OV in its neutral charge state with a cap of three germanium atoms in 3C-SiC subjected to a strain of (+0.3, +0.3, −2)% by r2SCAN with broken-symmetry determinants -> zero-spin state above the triplet 0.20 eV